orthorhombic SrAg2SiSe4 (I222) was studied in r²SCAN+rVV10 with independent particles and HSE06's gap, where its spread of the absorption onset energy E_onset between polarisations equals 0.26 eV, its IPA optical dielectric constant equals 6.75, its maximum theoretical power conversion efficiency (PCE) of a solar absorber layer 500 nm thick equals 7.5 % and its linear absorption coefficient at a wavelength of 589 nm equals 0.46 per μm.
Within r²SCAN with independent particles and HSE06's gap, orthorhombic SiSe2 (silicon(IV) selenide) (Fdd2) (gap: HSE06, wavelength: 589, thickness: 500) is found to have a spread of the absorption onset energy E_onset between polarisations of 0.04 eV, a linear absorption coefficient at a wavelength of 589 nm of 0.00 per μm, a maximum theoretical power conversion efficiency (PCE) of a solar absorber layer 500 nm thick of 2.0 %, an IPA optical dielectric constant of 5.84 and a ν_d of 14.0.
orthorhombic copper manganese vanadium oxide CuMnVO4 (Cmcm) was studied in r²SCAN+U with independent particles and r²SCAN+U's gap, where its spread of the absorption onset energy E_onset between polarisations equals 0.11 eV, its IPA optical dielectric constant equals 6.16, its linear absorption coefficient at a wavelength of 589 nm equals 11.68 per μm and its maximum theoretical power conversion efficiency (PCE) of a solar absorber layer 30 nm thick equals 12.05 %.
CaSnI4 (C2/m) (gap: HSE06, wavelength: 248, thickness: 500) was studied in r²SCAN with independent particles and HSE06's gap, where its spread of the absorption onset energy E_onset between polarisations equals 0.39 eV, its linear absorption coefficient at a wavelength of 248 nm equals 69.43 per μm, its maximum theoretical power conversion efficiency (PCE) of a solar absorber layer 500 nm thick equals 2.7 %, its IPA optical dielectric constant equals 4.60 and its ν_d equals 10.1.
monoclinic lutetium molybdenum oxide Lu2MoO6 (C2/c) (gap: HSE06, wavelength: 589, thickness: 500) was studied in r²SCAN with independent particles and HSE06's gap, where its spread of the absorption onset energy E_onset between polarisations equals 0.06 eV, its linear absorption coefficient at a wavelength of 589 nm equals 0.00 per μm, its maximum theoretical power conversion efficiency (PCE) of a solar absorber layer 500 nm thick equals 0.5 %, its IPA optical dielectric constant equals 4.72 and its ν_d equals 24.3.
Within r²SCAN with independent particles and HSE06's gap, hexagonal SrScSi4N7 (P63mc) (gap: HSE06, wavelength: 589, thickness: 500) is found to have a spread of the absorption onset energy E_onset between polarisations of 0.14 eV, a linear absorption coefficient at a wavelength of 589 nm of 0.00 per μm, a maximum theoretical power conversion efficiency (PCE) of a solar absorber layer 500 nm thick of 0.0 %, an IPA optical dielectric constant of 4.59 and a ν_d of 32.0.
Within r²SCAN with independent particles and HSE06's gap, monoclinic Bi3SbTe6 (P21/m) is found to have a spread of the absorption onset energy E_onset between polarisations of 0.16 eV, an IPA optical dielectric constant of 18.82, a maximum theoretical power conversion efficiency (PCE) of a solar absorber layer 500 nm thick of 26.7 % and a linear absorption coefficient at a wavelength of 589 nm of 46.15 per μm.
Within r²SCAN with independent particles and HSE06's gap, cubic strontium tantalum oxide Sr4Ta6O19 (I23) (gap: HSE06, wavelength: 589, thickness: 500) is found to have a spread of the absorption onset energy E_onset between polarisations of 0.00 eV, a linear absorption coefficient at a wavelength of 589 nm of 0.00 per μm, a maximum theoretical power conversion efficiency (PCE) of a solar absorber layer 500 nm thick of 0.0 %, an IPA optical dielectric constant of 3.95 and a ν_d of 30.9.